Computed values

Calculations on Al$_4$GaInP$_6$ (P3m1, no. 156) with PET-OMat-S+D3(BJ) (machine-learned potential) yield an elastic constant C$_{44}$ of 37.90 GPa and a max. Γ phonon freq. (computed cell) of 478.6 1/cm.
With PET-OMat-S (machine-learned potential), we obtain for Al$_2$NiNb (I$\bar{4}$m2, no. 119) an elastic constant C$_{44}$ of 37.09 GPa and a Poisson's ratio from the Hill-averaged bulk and shear moduli of 0.346.
With SevenNet-0 (machine-learned potential), we obtain for Al3Zn (P63/mmc) an elastic constant C$_{44}$ of 11.55 GPa, a max. Γ phonon freq. (computed cell) of 245.8 1/cm, a mixing energy relative to Al and Zn in the P63/mmc structure of 18.31 meV atom⁻¹, a Poisson's ratio from the Hill-averaged bulk and shear moduli of 0.399, a polycrystalline P-wave velocity of 4.725 km s⁻¹ and a transverse elastic wave velocity in the polycrystal of 1.934 km s⁻¹.
With MACE-MPA-0 (machine-learned potential), we obtain for AgW$_4$ (I4/mmm, no. 139) an elastic constant C$_{44}$ of 85.74 GPa.
With GFN1-xTB (tight binding), we obtain for MoSi$_4$C$_5$ (R3m, no. 160) an elastic constant C$_{44}$ of 85.52 GPa.
With SevenNet-0 (machine-learned potential), we obtain for CuCo (P6$_3$/mmc, no. 194) an elastic constant C$_{44}$ of 37.36 GPa.
Calculations on Ti6BGa2 (P-62m) with PET-OMAD-S (machine-learned potential) yield an elastic constant C$_{44}$ of 89.93 GPa, a max. Γ phonon freq. (computed cell) of 596.8 1/cm, a Poisson's ratio from the Hill-averaged bulk and shear moduli of 0.262, a polycrystalline P-wave velocity of 6.343 km s⁻¹, a transverse elastic wave velocity in the polycrystal of 3.602 km s⁻¹ and a Debye temperature from elastic wave velocities of 484.7 K.
Calculations on AlGaPSb (R3m, no. 160) with PET-OMat-S (machine-learned potential) yield an elastic constant C$_{44}$ of 28.65 GPa, a Poisson's ratio from the Hill-averaged bulk and shear moduli of 0.267 and a Vickers hardness (empirical model) of 4.679 GPa.
With MACE-MPA-0 (machine-learned potential), we obtain for VTaC (P3m1, no. 156) an elastic constant C$_{44}$ of 77.58 GPa, a Poisson's ratio from the Hill-averaged bulk and shear moduli of 0.318, a polycrystalline P-wave velocity of 5.993 km s⁻¹, a transverse elastic wave velocity in the polycrystal of 3.099 km s⁻¹ and a Debye temperature from elastic wave velocities of 444.0 K.
With MACE-MPA-0 (machine-learned potential), we obtain for GaInO$_3$ (R3c, no. 161) an elastic constant C$_{44}$ of 64.38 GPa, a Poisson's ratio from the Hill-averaged bulk and shear moduli of 0.308, a polycrystalline P-wave velocity of 6.180 km s⁻¹, a transverse elastic wave velocity in the polycrystal of 3.257 km s⁻¹ and a Debye temperature from elastic wave velocities of 481.3 K.
With PET-OMat-S (machine-learned potential), we obtain for PbSi2Ge2C5 (R3m) an elastic constant C$_{44}$ of 119.6 GPa, a max. Γ phonon freq. (computed cell) of 836.9 1/cm and a mixing energy relative to PbSi$_4$C$_5$ and PbGe$_4$C$_5$ in the R3m structure of 18.61 meV atom⁻¹.
With PET-MAD-S 1.6 (machine-learned potential), we obtain for Zn$_2$CdSeTe$_2$ (P3m1, no. 156) an elastic constant C$_{44}$ of 17.48 GPa, a Poisson's ratio from the Hill-averaged bulk and shear moduli of 0.310, a polycrystalline P-wave velocity of 3.581 km s⁻¹, a transverse elastic wave velocity in the polycrystal of 1.880 km s⁻¹ and a Debye temperature from elastic wave velocities of 204.7 K.
With SevenNet-0 (machine-learned potential), we obtain for K$_2$O$_6$BrCl (R3m, no. 160) an elastic constant C$_{44}$ of 4.01 GPa, a max. Γ phonon freq. (computed cell) of 860.9 1/cm, a mixing energy relative to KO$_3$Br and KO$_3$Cl in the R3m structure of 4.984 meV atom⁻¹, a Poisson's ratio from the Hill-averaged bulk and shear moduli of 0.348, a polycrystalline P-wave velocity of 2.688 km s⁻¹ and a transverse elastic wave velocity in the polycrystal of 1.297 km s⁻¹.
Calculations on InCu3O2 (R-3m) with SevenNet-0 (machine-learned potential) (remark: doubtful: it relaxed to a cell whose proportions differ from the given one's by over 8%) yield an elastic constant C$_{44}$ of 7.54 GPa.
With PET-OMat-S (machine-learned potential), we obtain for MoV$_2$NbO$_6$ (R3, no. 146) (remark: doubtful: it relaxed to a cell whose proportions differ from the given one's by over 8%) an elastic constant C$_{44}$ of 106.8 GPa, a max. Γ phonon freq. (computed cell) of 670.2 1/cm, a mixing energy relative to V$_3$MoO$_6$ and Nb$_3$MoO$_6$ in the R3 structure of -58.83 meV atom⁻¹, a Poisson's ratio from the Hill-averaged bulk and shear moduli of 0.298, a polycrystalline P-wave velocity of 6.859 km s⁻¹ and a transverse elastic wave velocity in the polycrystal of 3.682 km s⁻¹.
With SevenNet-l3i5 (machine-learned potential), we obtain for ZrHfSiGeO$_8$ (I$\bar{4}$m2, no. 119) an elastic constant C$_{44}$ of 81.21 GPa, a max. Γ phonon freq. (computed cell) of 921.1 1/cm, a mixing energy relative to HfZrSi$_2$O$_8$ and HfZrGe$_2$O$_8$ in the I$\bar{4}$m2 structure of 5.869 meV atom⁻¹, a Poisson's ratio from the Hill-averaged bulk and shear moduli of 0.312, a polycrystalline P-wave velocity of 7.310 km s⁻¹ and a transverse elastic wave velocity in the polycrystal of 3.819 km s⁻¹.
Calculations on ordered AlP$_{0.6}$As$_{0.4}$ (R3m, no. 160) with PET-OMAD-S+D3(BJ) (machine-learned potential) yield an elastic constant C$_{44}$ of 34.16 GPa, a Poisson's ratio from the Hill-averaged bulk and shear moduli of 0.291, a Vickers hardness (empirical model) of 5.940 GPa, a polycrystalline P-wave velocity of 6.660 km s⁻¹, a transverse elastic wave velocity in the polycrystal of 3.616 km s⁻¹ and a Debye temperature from elastic wave velocities of 436.4 K.
Calculations on Hf$_2$CO (R$\bar{3}$m, no. 166) with MACE-MPA-0 (machine-learned potential) yield an elastic constant C$_{44}$ of 92.99 GPa, a Poisson's ratio from the Hill-averaged bulk and shear moduli of 0.280, a polycrystalline P-wave velocity of 5.240 km s⁻¹, a transverse elastic wave velocity in the polycrystal of 2.899 km s⁻¹ and a Debye temperature from elastic wave velocities of 417.8 K.
Calculations on SnSb2Se2Te2 (R3m) with SevenNet-l3i5+D3(BJ) (machine-learned potential) yield an elastic constant C$_{44}$ of 25.07 GPa and a Poisson's ratio from the Hill-averaged bulk and shear moduli of 0.328.
With SevenNet-0 (machine-learned potential), we obtain for In2PAs (P-4m2) an elastic constant C$_{44}$ of 24.60 GPa, a Poisson's ratio from the Hill-averaged bulk and shear moduli of 0.308, a polycrystalline P-wave velocity of 3.983 km s⁻¹, a transverse elastic wave velocity in the polycrystal of 2.098 km s⁻¹ and a Debye temperature from elastic wave velocities of 230.7 K.
Calculations on ZnSiBi$_2$ (R3m, no. 160) with PET-MAD-S 1.6 (machine-learned potential) yield an elastic constant C$_{44}$ of 19.11 GPa, a Poisson's ratio from the Hill-averaged bulk and shear moduli of 0.298, a polycrystalline P-wave velocity of 3.163 km s⁻¹, a transverse elastic wave velocity in the polycrystal of 1.696 km s⁻¹ and a Debye temperature from elastic wave velocities of 179.5 K.
Calculations on ordered GaSb$_{0.8}$As$_{0.2}$ (I$\bar{4}$, no. 82) with PET-OMat-S+D3(BJ) (machine-learned potential) yield an elastic constant C$_{44}$ of 40.83 GPa, a max. Γ phonon freq. (computed cell) of 244.9 1/cm, a Poisson's ratio from the Hill-averaged bulk and shear moduli of 0.256, a Vickers hardness (empirical model) of 4.686 GPa, a polycrystalline P-wave velocity of 4.150 km s⁻¹ and a transverse elastic wave velocity in the polycrystal of 2.377 km s⁻¹.
With PET-OMat-S (machine-learned potential), we obtain for Al$_2$Ru$_6$Nb$_3$Ti (P$\bar{3}$m1, no. 164) an elastic constant C$_{44}$ of 102.6 GPa, a Poisson's ratio from the Hill-averaged bulk and shear moduli of 0.297, a polycrystalline P-wave velocity of 6.231 km s⁻¹, a transverse elastic wave velocity in the polycrystal of 3.347 km s⁻¹ and a Debye temperature from elastic wave velocities of 450.6 K.
With SevenNet-l3i5 (machine-learned potential), we obtain for AlLu$_3$O$_6$ (R$\bar{3}$, no. 148) an elastic constant C$_{44}$ of 70.81 GPa, a Poisson's ratio from the Hill-averaged bulk and shear moduli of 0.302, a polycrystalline P-wave velocity of 5.551 km s⁻¹, a transverse elastic wave velocity in the polycrystal of 2.956 km s⁻¹ and a Debye temperature from elastic wave velocities of 423.9 K.
With PET-OMat-S (machine-learned potential), we obtain for ScNbC2 (R-3m) an elastic constant C$_{44}$ of 165.4 GPa.
With GGA-PBEsol, we obtain for Hf$_2$GeSiO$_8$ (I$\bar{4}$, no. 82) an elastic constant C$_{44}$ of 81.25 GPa, a max. Γ phonon freq. (computed cell) of 842.8 1/cm, a Poisson's ratio from the Hill-averaged bulk and shear moduli of 0.316, a polycrystalline P-wave velocity of 6.796 km s⁻¹, a transverse elastic wave velocity in the polycrystal of 3.522 km s⁻¹ and a Debye temperature from elastic wave velocities of 545.0 K.
With MACE-MPA-0 (machine-learned potential), we obtain for In5N2P3 (R3m) an elastic constant C$_{44}$ of 24.28 GPa, a Poisson's ratio from the Hill-averaged bulk and shear moduli of 0.327, a Vickers hardness (empirical model) of 4.575 GPa, a polycrystalline P-wave velocity of 4.730 km s⁻¹, a transverse elastic wave velocity in the polycrystal of 2.400 km s⁻¹ and a Debye temperature from elastic wave velocities of 286.1 K.
Calculations on HfTa2C3 (I4/mmm) with PET-OMAD-S (machine-learned potential) yield an elastic constant C$_{44}$ of 119.9 GPa and a Poisson's ratio from the Hill-averaged bulk and shear moduli of 0.257.
Calculations on CuGa2SiN4 (P-6m2) with PET-OMAD-S (machine-learned potential) yield an elastic constant C$_{44}$ of 62.92 GPa.
With PET-OMat-S+D3(BJ) (machine-learned potential), we obtain for ordered InSe$_{0.5}$S$_{0.5}$ (P6$_3$mc, no. 186) an elastic constant C$_{44}$ of 10.25 GPa and a Poisson's ratio from the Hill-averaged bulk and shear moduli of 0.292.